Computed values

Calculations on BeZn3Te4 [P-43m] with DFT-HSE06 yield an E_f of -0.57 eV per atom.